First-principles data

Task: estimate the r2SCAN result for Zr2RuGa3 (P63/mmc).
Answer: distance between the nearest ruthenium and gallium atoms 2.60 Å and distance between the nearest zirconium and gallium atoms 2.99 Å

Task: estimate the r2SCAN+U result for FrAlCr2O8 (P-3m1).
Answer: distance between the nearest chromium and oxygen atoms 1.60 Å, distance between the nearest aluminum and oxygen atoms 1.88 Å and distance between the nearest francium and oxygen atoms 3.22 Å

Q: What does r2SCAN give for Pd4SnSi (Pnma)?
A: The distance between the nearest palladium and silicon atoms is 2.43 Å and the distance between the nearest palladium and tin atoms is 2.60 Å.

Q: What does r2SCAN give for SrPd4Sn2 (I4/mcm)?
A: The distance between the nearest palladium and tin atoms is 2.72 Å and the distance between the nearest strontium and palladium atoms is 3.21 Å.

Task: estimate the r2SCAN result for Li6WO6 (R-3).
Answer: distance between the nearest lithium and oxygen atoms 1.93 Å and distance between the nearest tungsten and oxygen atoms 1.93 Å

Task: estimate the r2SCAN result for ZrPdAs2 (P4/nmm).
Answer: distance between the nearest palladium and arsenic atoms 2.59 Å, minimum As–As interatomic distance 2.74 Å and distance between the nearest zirconium and arsenic atoms 2.87 Å

Q: What does r2SCAN give for SrCuSi (P63/mmc)?
A: The distance between the nearest copper and silicon atoms is 2.36 Å and the distance between the nearest strontium and copper atoms is 3.33 Å.

Task: estimate the r2SCAN result for MnAu5Al (P4/mmm).
Answer: distance between the nearest gold and aluminum atoms 2.59 Å, minimum Au–Au interatomic distance 2.88 Å and distance between the nearest manganese and gold atoms 2.88 Å

Q: What does r2SCAN+rVV10 give for RbScGa2Cl6 (R3)?
A: The distance between the nearest scandium and chlorine atoms is 2.46 Å, the distance between the nearest gallium and chlorine atoms is 2.89 Å and the distance between the nearest rubidium and chlorine atoms is 3.14 Å.

Q: What does r2SCAN give for Ba3Ga4Al2 (C2/m)?
A: The minimum Ga–Ga interatomic distance is 2.54 Å, the distance between the nearest gallium and aluminum atoms is 2.62 Å and the distance between the nearest barium and gallium atoms is 3.40 Å.

Q: What does r2SCAN give for LiAgPu2S4 (P2/m)?
A: The distance between the nearest lithium and sulfur atoms is 2.77 Å, the distance between the nearest plutonium and sulfur atoms is 2.77 Å and the distance between the nearest silver and sulfur atoms is 2.81 Å.

Task: estimate the r2SCAN result for ScMgAu4Al2 (R-3m).
Answer: distance between the nearest magnesium and gold atoms 2.73 Å, distance between the nearest gold and aluminum atoms 2.75 Å and distance between the nearest scandium and gold atoms 2.84 Å